Simulation summary

Compound  Space group  Theory  r2SCAN electronic dielectric constant
SrBe(CN₂)₂  I-42d, no. 122  DFT (r2SCAN)  3.30
rock-salt cesium hydride  Fm-3m, no. 225  DFT (r2SCAN)  2.86
Sn₃Se₂Br₂  C2/m, no. 12  DFT (r2SCAN)  10.09
RbB(OH)4  I-4  DFT (r2SCAN)  2.30